Simulation summary

crystal, symmetry, system, functional, result
columbium, "Im3̄m, No. 229", -, DFT (r2SCAN), "near-Fermi-level density of states (DOS, window half-width ≈ 0.4 eV) 1.415 states/eV per atom"
Bi₃CuHf₂, "P4̄m2, No. 115", -, r2SCAN+D3(BJ)+SOC, "near-Fermi-level density of states (DOS, window half-width ≈ 0.4 eV) 0.503 states/eV per atom"
titanium diboride, "P3̄m1, No. 164", -, optB86b-vdW, "near-Fermi-level density of states (DOS, window half-width ≈ 0.4 eV) 0.141 states/eV per atom"
NiScTi, "Pnma, No. 62", -, vdW-DF-cx, "near-Fermi-level density of states (DOS, window half-width ≈ 0.4 eV) 0.850 states/eV per atom"
Nb₂S₇TeW₂, "P1, No. 1", "neutral niobium monovacancy (VNb) (4-fold site), 24-atom host supercell", DFT (LDA), "near-Fermi-level density of states (DOS, window half-width ≈ 0.4 eV) 0.383 states/eV per atom"
T′-La2CuO4, I4/mmm, "Ti substituting for La, 1 in 10", DFT (PBEsol), "near-Fermi-level density of states (DOS, window half-width ≈ 0.4 eV) 0.095 states/eV per atom"
TiTaGe, I4/mmm, "neutral Ta vacancy, 30-atom cell", hybrid DFT (HSE06), "near-Fermi-level density of states (DOS, window half-width ≈ 0.4 eV) 0.478 states/eV per atom"
orthorhombic platinum monosilicide, -, "rhodium atom occupying a platinum lattice site (RhPt), with 6.25% rhodium", hybrid DFT (HSE06), "near-Fermi-level density of states (DOS, window half-width ≈ 0.4 eV) 0.202 states/eV per atom"
Au₂BaLaZn₂, "P3̄m1, No. 164", "gallium atom occupying a zinc lattice site (GaZn), 1 in every 8 substituted", r2SCAN+SOC, "near-Fermi-level density of states (DOS, window half-width ≈ 0.4 eV) 0.664 states/eV per atom"
Ba₃Mn₂S₆, "Fmmm, No. 69", "lanthanum atom occupying a barium lattice site (LaBa) (8-fold site), 1 in every 9 substituted", DFT (PBEsol), "near-Fermi-level density of states (DOS, window half-width ≈ 0.4 eV) 0.268 states/eV per atom; spin polarization ratio near the Fermi energy 73.05 %; total magnetization of the cell 24.97 μB; maximum spin magnetic moment on a single atom 3.532 μB"
HfN₆Ti₃Zr₂, "P2/m, No. 10", "neutral titanium monovacancy (VTi) (site 1 of 2), 24-atom host supercell", DFT (PBEsol), "near-Fermi-level density of states (DOS, window half-width ≈ 0.4 eV) 0.336 states/eV per atom"
AtCs₄O₅, "I4, No. 79", "fluorine atom occupying an oxygen lattice site (FO) (site 2 of 2), 1 in every 15 substituted", hybrid DFT (HSE06), "near-Fermi-level density of states (DOS, window half-width ≈ 0.4 eV) 0.183 states/eV per atom"
CrMn₄Se₈, "R3̄m, No. 166", -, DFT (r2SCAN), "near-Fermi-level density of states (DOS, window half-width ≈ 0.4 eV) 0.316 states/eV per atom; spin polarization ratio near the Fermi energy 68.15 %; maximum spin magnetic moment on a single atom 4.177 μB"
Y3FeAl3Si2, P-62m, "Ni substituting for Si, 1 in 6", hybrid DFT (HSE06), "near-Fermi-level density of states (DOS, window half-width ≈ 0.4 eV) 0.332 states/eV per atom"
Cu₂InSSe₂, "Cc, No. 9", "neutral selenium monovacancy (VSe) (next to 3 Cu and 1 In), 36-atom host supercell", DFT (LDA), "near-Fermi-level density of states (DOS, window half-width ≈ 0.4 eV) 0.411 states/eV per atom"
CaCu₃S₃, "R3̄, No. 148", "lead atom occupying a calcium lattice site (PbCa), 1 in every 4 substituted", DFT (LDA), "near-Fermi-level density of states (DOS, window half-width ≈ 0.4 eV) 0.547 states/eV per atom"